At the DFT-LDA level, Na₃InI₃Cl₃ (P1, no. 1) (remark: doubtful: it includes the strain energy of another functional's geometry) shows an enthalpy of mixing ΔH_mix from the R3̄ end members Na₃InCl₆ and Na₃InI₆ of 12.40 meV per atom.